{"formula": "amorphous oxide with a metal composition of In:Ga:Zn = 4:2:3", "case": "In atom (bonded to 6 O; 3.73 Å from the defect) at an O vacancy holding one H (charge -1; as H on metal; the missing O was bonded to 3 In and 1 Zn; nearest metals In at 2.0 Å, In at 2.0 Å, Zn at 2.3 Å, In at 2.7 Å and Zn at 3.2 Å)", "xc": "LAK on r2SCAN geometries", "remark": "such values missed their lab check, which had only other elements; a learned potential made the glass; it may ionize in a larger cell; metals trap two of the electrons, and in HSE06 such forms are almost never as stable as charge +1", "¹¹⁵In quadrupolar coupling constant C_Q [MHz]": -206}
{"formula": "amorphous oxide with a metal composition of In:Ga:Zn = 3:1:1", "case": "In atom (with a share of the trapped electrons; neighbours O at 2.15, 2.18, 2.23, 2.53 and 2.65 Å; nearest metal Zn at 3.13 Å; 1.75 Å from the defect) at an O vacancy (charge 0; the missing O was bonded to 2 In and 2 Zn; nearest metals In at 1.6 Å, In at 1.8 Å, Zn at 2.3 Å, Zn at 2.5 Å and Zn at 3.2 Å)", "xc": "LAK on r2SCAN geometries", "remark": "such values missed their lab check, which had only other elements; a learned potential made the glass; includes a lasting rearrangement of the glass", "¹¹⁵In quadrupolar coupling constant C_Q [MHz]": -210, "EFG tensor asymmetry": 0.06}